Calculated properties

DFT (PBEsol) predicts that a neutral manganese-on-cobalt antisite (site 4 of 5) in Mn2FeCo5B4 in Cm (36-atom simulation cell, with respect to the elemental phases) has a formation enthalpy of -0.2 eV.
mBEEF predicts that the (110) surface plane of RuIr5 in P4/mmm (thickness t = 5.7 Å) (remark: doubtful: it includes the strain energy of another functional's geometry) has a surface energy per unit area of 3.3 J/m2.
SevenNet-l3i5 (machine-learned potential) predicts that V3MnGa2C2 in P3m1 has an elastic constant C44 of 57.76 GPa and a Hill-averaged Poisson ratio of 0.360.
r2SCAN meta-GGA gives a zirconium substitutional on zinc in ZnTe (zinc telluride) in F-43m (1 in every 16 substituted) a M_tot per cell of 2 μB and a maximum spin magnetic moment on a single atom of 1.187 μB.
r2SCAN meta-GGA gives TiNb3Al6Pt6 in Pmm2 an aggregate shear-wave velocity VS of 2.672 km/s and an elastic Debye temperature θD of 356.3 K.
DFT (PBEsol) predicts that the (010) surface plane of Cs2TiF4Cl2 in C2/m (thickness t = 13.7 Å) has an IP of 7.1 eV.
HSE06 hybrid DFT predicts that a mercury substitutional on indium in ordered In0.4Ga0.6As0.8Sb0.2 in F222 (1 in every 6 substituted) has a substitutional energy of 0.9 eV.
HSE12 predicts that the (010) surface of BaTeI in Immm (16.2 Å film) has a calculated E_gap of 2.2 eV.
r²SCAN+D3(BJ) gives a nitrogen substitutional on selenium (next to 1 Sn and 2 V) in VSnS2Se2 in Cm (1 in every 12 substituted) a substitutional energy of 0.8 eV.
HISS gives the (010) surface plane of Mg3Se2Te in Cc (thickness t = 19.4 Å) an E_vac − E_CBM of 3.2 eV.
TM predicts that a silver substitutional on palladium in PdAl2 in Fm-3m (1 in every 8 substituted) (remark: doubtful: it includes the strain energy of another functional's geometry) has a substitutional energy of 1.7 eV.
DFT (PBEsol) gives a neutral manganese interstitial in KMnCl3 (potassium manganese chloride) in P21/m (30-atom simulation cell, with respect to the elemental phases) (remark: not the ground state) a formation enthalpy of 2.9 eV.
MACE-MPA-0 (machine-learned potential) predicts that Ag2Mn2TiSe6 in P-31m has a mean atomic volume of 21 Å3/atom.
DFT (PBEsol) gives the (10-10) surface of W3Mo3Al2 in R32 (4.0 Å film) a DOS near EF (about ±0.2 eV) of 0.948 states/eV per atom.
r²SCAN+SOC gives Zr4RhCo in I422 a DOS near EF (about ±0.4 eV) of 1.119 states/eV per atom.
r²SCAN+D4 gives an arsenic substitutional on tellurium in Ga2Se2Te in I41md (1 in every 6 substituted) a M_tot per cell of 1 μB and a maximum spin magnetic moment on a single atom of 0.445 μB.
DFT-LDA predicts that a neutral Se vacancy (site 1 of 2) in Sc6SiAs2Se3 in C2/m (36-atom cell, from the pure elements) (remark: doubtful: it includes the strain energy of another functional's geometry) has a formation enthalpy of 4.4 eV.
BEEF-vdW gives the (110) surface plane of rock salt scandium monoselenide (thickness t = 9.5 Å) a WF of 3.4 eV.
DFT (PBEsol) predicts that K2NaLiPbO4 in Cm (remark: doubtful: the cell and its end members may not have kept one structure) has an enthalpy of mixing ΔH_mix from the C2/m end members K2Li2PbO4 and K2Na2PbO4 of 58.28 meV atom⁻¹.
LDA+U predicts that a two-dimensional crystal of VPtSe4 (remark: doubtful) has an IP of 5.4 eV.
r2SCAN meta-GGA predicts that a neutral magnesium-on-nickel antisite in MgLaNi2Ga2 in P-3m1 (24-atom simulation cell, with respect to the elemental phases) has a formation enthalpy of 1.0 eV.
r²SCAN+rVV10 gives a bismuth substitutional on sulfur (next to 1 Co and 3 Cr) in Cr4CoGaS8 in F-43m (1 in every 32 substituted) (remark: doubtful: it includes the strain energy of another functional's geometry) a substitutional energy of 2.8 eV.
HSE06 hybrid DFT predicts that the (100) surface plane of Rb2NiCl5 in I4mm (thickness t = 10.5 Å) has an E_vac − E_CBM of 5.9 eV.
DFT (PBEsol) gives Fr2NaTlCl6 in Fm-3m a static εr of 9.